First-principles data

Q: What does r2SCAN give for a neutral O vacancy (4-fold site) in Sr2HfPtO6 in C2/m (30-atom cell)?
A: The calculated widest band gap in the vicinity of the Fermi level is 2.029 eV and the calculated E<sub>LUMO</sub> − E<sub>HOMO</sub> is 2.029 eV.